Simulation summary

We ran r²SCAN+rVV10 with HSE06 band edges on the Sn vacancy in Ag2SnTeSe2 (space group Cmc21, no. 36) (in the growth that favours it most) and found that its formation energy with Fermi level in mid gap is 1.26 eV.
When an As interstitial in BaAgAs (space group P63/mmc, no. 194) (in the growth that favours it most) is calculated with r²SCAN+rVV10 with HSE06 band edges (remark: further charges may be stable), the formation energy with Fermi level in mid gap is 1.29 eV.
We ran r²SCAN+rVV10 on the neutral Te vacancy in Th8Tc3Te4S (space group R-3m, no. 166) (site 9e at 0.5 0 0, Te-rich) and found that its unrelaxed formation energy is 3.74 eV and its change of net moment is 0.0 μB.
When Cl on the O site in LiCuCO3 (space group P21/c, no. 14) (site 4e at 0.14 -0.0 0.32) is calculated with r²SCAN with HSE06 band edges, the transition level above valence band (+1/0) is 0.90 eV, the transition level below conduction band (+1/0) is 2.66 eV, the transition level above valence band (0/-1) is 1.06 eV and the transition level below conduction band (0/-1) is 2.50 eV.
When F and H on each other's sites in PHF4 (space group P21/c) (charge: 0) is calculated with r²SCAN+rVV10, the energy to exchange two nearby atoms is 0.23 eV.
When the (11-20) face of ordered Sn0.125Ge0.875Te (space group R3m, no. 160) (terminated by Ge4Te4 over SnGe3Te4 and, on the other side, terminated by SnGe3Te4 over Ge4Te4) is calculated with r²SCAN+rVV10, the mean surface energy is 0.48 J/m² and the mean tensile surface stress averaged over directions is 0.4 N/m.
When the (110) face of cesium 5-azidotetrazolate (space group P212121, no. 19) (terminated by N over N (out of CsN), 2 N (out of CN4), 2 N (out of 3 N), C, CsN, N (out of 3 N), CN2 (out of CN4), Cs (out of CsN), N and N) is calculated with r²SCAN, the filled surface states above valence top is 0.11 eV and the tensile surface stress averaged over directions is 0.1 N/m.
We ran r²SCAN with HSE06 band edges on N vacancy in Sr3GaN3 (space group P63/m) (remark: further charges may be stable) and found that its unpaired electrons (charge +2) is 1 and its unpaired electrons (charge +1) is 0.00.
When the (011) face of Ba3IrO5 (space group Immm, no. 71) (terminated by a half layer of Ba over O, Ba and O) is calculated with r²SCAN, the outer atoms move out from slab middle (Ba) is -0.43 Å.
We ran r²SCAN with HSE06 band edges on C on the N site in La3ONS2 (space group C2/m, no. 12) and found that its unpaired electrons (charge +2) is 3, its unpaired electrons (charge +1) is 2, its unpaired electrons (charge 0) is 1 and its unpaired electrons (charge -1) is 0.00.
When Ba on the Cs site in Cs2Sn(NH2)6 (space group P-3, no. 147) (in equilibrium with the phases into which the crystal would decompose) is calculated with r²SCAN+rVV10 with HSE06 band edges, the formation energy with Fermi level at valence band top (charge +1) is -2.32 eV and the formation energy with Fermi level at valence band top (charge -1) is 5.22 eV.
When CoFeS2 (space group Aem2, no. 39) is calculated with r²SCAN+rVV10, the exfoliation energy is 22.4 meV/Å², the exfoliation energy is 79 meV/atom, the layer step in vacuum level is 0.17 eV and the layer thickness between outermost nuclei is 2.61 Å.
When Ge on the P site in Cu4SiP8 (space group I41/a, no. 88) (site 16f at 0.15 0.48 0.1, in the growth that favours it most) is calculated with r²SCAN with HSE06 band edges, the formation energy with Fermi level at valence band top (charge 0) is 1.22 eV and the formation energy with Fermi level at valence band top (charge -1) is 1.38 eV.
We ran r²SCAN on dilute-limit Co incorporation in Cu2HgSnS4 (space group I-42m, no. 121) (remark: it replaces Hg; with a chemical potential of 0.0 eV for the replaced atom) and found that its heat of solution from its element is -0.49 eV.
We ran r²SCAN+U on the (111) face of cesium cobaltinitrite (space group Fm-3, no. 202) (terminated by a half layer of Cs over 3 O) and found that its outer atoms move out from slab middle (Cs) is -0.10 Å.
We ran r²SCAN with HSE06 band edges on Cd on S's site in CdBeS2 (space group I-42d) and found that its zero phonon line (hole capture at charge +1) is 2.19 eV, its relaxation energy (hole capture at charge +1) is 0.56 eV, its mean phonon energy (hole capture at charge +1) is 36 meV, its classical barrier to nonradiative capture (hole capture at charge +1) is 1.19 eV, its emission peak if radiative (hole capture at charge +1) is 1.63 eV and its emission width at 300 K (hole capture at charge +1) is 0.43 eV.